DFT results

Crystal; Space group; Case; Method; Remark; me* [mₑ]; observed
Li2HgSiSe3Te; P1; P1-ordered, unlike-pair fraction 50%; HLE16; -; 0.26; -
PbZn4Se5; I-4m2; -; r2SCAN; -; 0.52; -
CsH; Pm-3m; +2% biaxial strain in the (111) plane; PBEsol; -; 0.38; -
KAg2PCl6; R3; +3% biaxial (0001) strain at constant perpendicular cell length; r2SCAN; doubtful; 1.76; -
Li2MnSiSe4; I-42m; -; PBEsol; -; 1.38; -
GaAlN2; Cm; -2.4% equibiaxial strain in (001); GLLB-SC; -; 0.28; -
rhombohedral Bi2Te3; -; uniaxially strained by +2.4% along [0001]; HSE06+D3; -; 0.12; unstrained Bi2Te3 (tetradymite, R-3m): electron mass 0.58 m_e (density-of-states)
BaCuSeF; P4/nmm; -; PBEsol; -; 0.43; -